DFT results

DFT (PBE) gives β-trisilicon tetranitride (remark: doubtful: it includes the strain energy of another functional's geometry) a structural energy difference relative to the Fd-3m form of -143.5 meV/atom. r2SCAN+D3(BJ) predicts that berndtite (tin(IV) sulfide) (P-3m1) (remark: doubtful: it includes the strain energy of another functional's geometry) has a structural energy difference relative to the Fd-3m form of 0.12 meV/atom.